DFT results

crystal & case & functional & remark & result \\
\hline
amorphous Si3N4 bearing 4.3 NH2 groups and 4.3 NH groups per square nanometer & N atom (bonded to 2 C and Mo, and to Si of the surface) of intact adsorbed Mo(NMe2)4, surface concentration Γ = 0.86 nm⁻² & HSE06 ΔSCF on r2SCAN+rVV10 geometries & its lab check passed, but had no case like this; one small patch, and a learned potential made the glass; the surface is metastable, as it has a lower form; partly dissociated, with a bond stretched by over 18%; a bond of the surface opens & N 1s BE (vs. E_vac of the adsorbate-free surface, one-point calibration to experiment) 403.64 eV; N 1s relative binding energy (substrate line set to zero) 2.56 eV \\
gaseous N,N'-diisopropyl-N'',N''-dimethylguanidine (Hguan) & N atom (bonded to 3 C), isolated-molecule calculation & HSE06 ΔSCF on r2SCAN+rVV10 geometries & - & vacuum-referenced N 1s core-level binding energy calibrated against one experimental peak 404.73 eV; ΔEB(N 1s) relative to N bound to 3 H in NH3(g) -0.79 eV \\
amorphous InGaZnO4 with 6.9 OH per nm² & N atom (bonded to 2 C and Hf) of intact adsorbed Hf(NMe2)4, coverage 0.86 per nm² & r2SCAN ΔSCF on r2SCAN+rVV10 geometries & its lab check passed, but had no case like this; one small patch, and a learned potential made the glass; the surface is metastable, as it has a lower form & N 1s BE (vs. E_vac of the adsorbate-free surface, one-point calibration to experiment) 402.33 eV \\
pristine RuAl(110) & N atom (in H4NSi3; bonded to 3 Si) of reacted trisilylamine (split into H4NSi3 (on Al and Ru) and 5 × H (on Ru)), surface concentration Γ = 1.00 nm⁻² & RPBE ΔSCF on r2SCAN+rVV10 geometries & its lab check passed, but had no case like this; other products may be lower & N 1s binding energy (referenced to the Fermi level, calibrated to one measured line) 396.33 eV \\
bare NiAl(110) & N atom (bonded to O and Co, and to Ni and Al of the surface) of intact adsorbed Co(CO)3(NO), coverage 1.08 per nm² & r2SCAN ΔSCF on r2SCAN+rVV10 geometries & its lab check passed, but had no case like this & N 1s binding energy (referenced to the Fermi level, calibrated to one measured line) 398.18 eV \\
(010)-oriented monoclinic ZrO2 between two (001)-oriented TiN electrodes with O added at an areal density of 5.5 nm⁻² & N atom (bonded to 6 Ti at 2.09 to 2.15 Å; 4.3 Å into the electrode from the electrode's outer plane) in a stack & PBEsol ΔSCF on r2SCAN geometries & atoms' shifts narrowly missed their lab check; one small model of the interface & N 1s binding energy relative to the Fermi level, calibrated to one measured line 397.40 eV; relative N 1s binding energy (mean line inside the electrode set to zero) 0.00 eV; N 1s core-level shift in the initial-state approximation, referenced to the mean line inside the electrode 0.00 eV; core-hole screening contribution to the N 1s binding energy shift from the average line position inside the electrode 0.00 eV \\
amorphous SiO2 with 4.1 OH groups/nm² & N atom (in C9H24HfN3; bonded to 2 C and Hf; accepting an H bond from O) of the adsorbed product of the step O-H* + Hf(NEtMe)4 → O-Hf(NEtMe)3* + HNEtMe, surface concentration Γ = 0.69 nm⁻² & PBEsol ΔSCF on r2SCAN+rVV10 geometries & its lab check passed, but had no case like this; one small patch, and a learned potential made the glass; the surface is metastable, as it has a lower form; the product may have lower forms & N 1s BE (vs. E_vac of the adsorbate-free surface, one-point calibration to experiment) 403.81 eV \\
distorted cubic TaN(100) without adsorbates & surface N atom (bonded to 4 Ta, and to Si of the adsorbate; 0.3 Å above the adsorbate-free surface's top heavy atom) beside reacted SiCl4 (split into Si (on N) and 4 × Cl (on Ta)), surface concentration Γ = 0.65 nm⁻² & r2SCAN ΔSCF on r2SCAN+rVV10 geometries & its lab check passed, but had no case like this; the thin slab distorts; the surface is metastable, as it has a lower form; the slab is probably too thin, so it may be 0.4 eV off; other products may be lower & N 1s binding energy (referenced to the Fermi level, calibrated to one measured line) 397.70 eV; N 1s relative binding energy (substrate line set to zero) -0.72 eV; initial-state component of the N 1s binding energy shift with respect to the substrate line -0.93 eV; screening component of the substrate-referenced nitrogen 1s binding-energy shift 0.21 eV \\
gaseous methylhydrazine (MeNHNH2) & N atom (bonded to H, N and C), isolated-molecule calculation & r2SCAN ΔSCF on r2SCAN+rVV10 geometries & - & vacuum-referenced N 1s core-level binding energy calibrated against one experimental peak 405.71 eV; ΔEB(N 1s) relative to N bound to 3 H in NH3(g) 0.19 eV; initial-state component of the N 1s binding energy shift with respect to N coordinated by 3 H atoms in gaseous NH3 0.95 eV; final-state effect on the N 1s core-electron binding energy shift from N bonded to 3 H in gaseous NH3 -0.76 eV \\
gaseous (3-aminopropyl)triethoxysilane (APTES) & N atom (bonded to 2 H and C), isolated molecule & RPBE ΔSCF on r2SCAN+rVV10 geometries & - & vacuum-referenced N 1s core-level binding energy calibrated against one experimental peak 404.51 eV; ΔEB(N 1s) relative to N bound to 3 H in NH3(g) -1.01 eV \\
Ir(111) surface with a 1/4 ML (2×2) oxygen overlayer in fcc hollow sites & N atom (in C6H19N3Si; bonded to 2 C and Si, and to Ir of the surface) of reacted SiH(NMe2)3 (rearranged), surface concentration Γ = 0.98 nm⁻² & RPBE ΔSCF on r2SCAN+rVV10 geometries & its lab check passed, but had no case like this; other products may be lower & N 1s binding energy (referenced to the Fermi level, calibrated to one measured line) 399.41 eV \\
metal-insulator-metal stack of amorphous HfO2 and amorphous SiO2 with TiN(001) electrodes (oxygen excess of 1.7 nm⁻²) & N atom (bonded to 6 Ti at 2.09 to 2.13 Å; 3.0 Å from the defect's centre; 2.1 Å into the electrode from the electrode's outer plane against the amorphous HfO2) at O on N's site (4.2 Å into the electrode from the electrode's outer plane against the amorphous HfO2) in a stack & r2SCAN ΔSCF & atoms' shifts narrowly missed their lab check; one small model of the interface & N 1s binding energy relative to the Fermi level, calibrated to one measured line 397.33 eV; N 1s XPS chemical shift from the mean line of the electrode interior in the defect-free stack 0.15 eV \\
clean W(110) & N atom (in C2H6N; bonded to 2 C, and to 2 W of the surface) of the adsorbed product of the step Hf(NMe2)4 → Hf(NMe2)3* + NMe2*, surface concentration Γ = 0.88 nm⁻² & RPBE ΔSCF on r2SCAN+rVV10 geometries & its lab check passed, but had no case like this; the product may have lower forms & N 1s binding energy (referenced to the Fermi level, calibrated to one measured line) 398.68 eV \\
F-terminated Si(100)-(2×1) (one F per dimer atom) & N atom (bonded to H and 2 C, and to Si of the surface) of intact adsorbed HNMe2, surface concentration Γ = 0.85 nm⁻² & PBEsol ΔSCF on r2SCAN+rVV10 geometries & - & N 1s BE (vs. E_vac of the adsorbate-free surface, one-point calibration to experiment) 406.38 eV \\
pristine ZrN(100) & surface N atom (bonded to 6 Zr; 2.3 Å below the surface's top heavy atom; one of 13 alike) & PBEsol ΔSCF on r2SCAN+rVV10 geometries & its lab check passed, but had no case like this & N 1s binding energy (referenced to the Fermi level, calibrated to one measured line) 397.70 eV; N 1s relative binding energy (substrate line set to zero) 0.20 eV \\
NH-terminated TiN(111) (1 ML of NH on the sites of the next N layer) & surface N atom (bonded to H and 3 Ti, and to Hf of the adsorbate; 0.1 Å above the adsorbate-free surface's top heavy atom; one of 2 alike) beside the adsorbed product of the step N-H* + Hf(NMe2)4 → N-Hf(NMe2)3* + HNMe2, surface concentration Γ = 1.08 nm⁻² & PBEsol ΔSCF on r2SCAN+rVV10 geometries & its lab check passed, but had no case like this; an idealized termination; the product may have lower forms & N 1s binding energy (referenced to the Fermi level, calibrated to one measured line) 397.03 eV; N 1s relative binding energy (substrate line set to zero) -0.40 eV \\
TiN(001)/m-HfO2(010)/TiN(001) stack & N atom (bonded to 5 Ti at 2.06 to 2.15 Å and 1 Y at 2.87 Å; bonded to the added Y; in the electrode's outer plane) at Y on Hf's site (2.8 Å into the monoclinic HfO2(010) from the electrode's outer plane) in a stack & r2SCAN ΔSCF & atoms' shifts narrowly missed their lab check; one small model of the interface; the stack has a lower, rebuilt form & N 1s binding energy relative to the Fermi level, calibrated to one measured line 396.80 eV; N 1s XPS chemical shift from the mean line of the electrode interior in the defect-free stack -0.23 eV \\
pristine AlN(10-10) & surface N atom (bonded to 4 Al; 0.1 Å below the adsorbate-free surface's top heavy atom) beside reacted SF6 (split into F3S (on N) and 3 × F (on Al)), surface concentration Γ = 1.08 nm⁻² & PBEsol ΔSCF on r2SCAN+rVV10 geometries & its lab check passed, but had no case like this; other products may be lower & N 1s BE (vs. E_vac of the adsorbate-free surface, one-point calibration to experiment) 401.16 eV; N 1s relative binding energy (substrate line set to zero) -0.20 eV \\
amorphous HfO2 with 6.7 OH groups/nm² & N atom (bonded to 2 C and Zr; accepting an H bond from O) of intact adsorbed Zr(NMe2)4, surface concentration Γ = 0.84 nm⁻² & PBEsol ΔSCF on r2SCAN+rVV10 geometries & its lab check passed, but had no case like this; one small patch, and a learned potential made the glass; at best metastable, as a reacted form is lower; a bond of the surface opens & N 1s BE (vs. E_vac of the adsorbate-free surface, one-point calibration to experiment) 402.74 eV \\
clean Rh(111) & N atom (bonded to N, and to 2 Rh of the surface) of intact adsorbed N2O, surface concentration Γ = 1.01 nm⁻² & r2SCAN ΔSCF on r2SCAN+rVV10 geometries & at best metastable, as a reacted form is lower & N 1s binding energy (referenced to the Fermi level, calibrated to one measured line) 397.40 eV \\
Mo(110) with half a monolayer of O adsorbed at three-fold hollows in a (2×1) pattern & N atom (in C2H6N; bonded to 2 C, and to 2 Mo of the surface) of reacted ZrCp(NMe2)3 (split into C9H17N2Zr (on Mo and O) and C2H6N (on Mo)), surface concentration Γ = 0.89 nm⁻² & RPBE ΔSCF on r2SCAN+rVV10 geometries & its lab check passed, but had no case like this; other products may be lower & N 1s binding energy (referenced to the Fermi level, calibrated to one measured line) 398.33 eV \\
HfO2 on In3GaZn2O8 (both amorphous) & added N atom (bonded to 1 H at 1.02 Å, 1 Zn at 2.07 Å and 3 In at 2.15 to 2.36 Å; 2.6 Å into the amorphous In3GaZn2O8 from the interface) at N on O's site with added H (charge 0; 2.4 Å into the amorphous In3GaZn2O8 from the interface) in a stack & HSE06 ΔSCF & atoms' shifts narrowly missed their lab check; one small model of the interface; a lower structure may be missing & N 1s core-electron binding energy (CEBE) relative to Ev of amorphous In3GaZn2O8, after one-point calibration to experiment 394.72 eV \\
hydroxylated monoclinic ZrO2(-111), with 4.5 bridging OH per nm² & N atom (bonded to 2 H and C, and to Zr of the surface; donating an H bond to O) of intact adsorbed aniline, coverage 0.75 per nm² & HSE06 ΔSCF on r2SCAN+rVV10 geometries & its lab check passed, but had no case like this; a bond of the surface opens & N 1s BE (vs. E_vac of the adsorbate-free surface, one-point calibration to experiment) 404.46 eV \\
CoSi2(111) (bare, Si-Co-Si termination) & N atom (bonded to 3 Si, and to Si of the surface) of intact adsorbed trisilylamine, surface concentration Γ = 0.91 nm⁻² & RPBE ΔSCF on r2SCAN+rVV10 geometries & its lab check passed, but had no case like this; at best metastable, as a reacted form is lower & N 1s binding energy (referenced to the Fermi level, calibrated to one measured line) 398.62 eV \\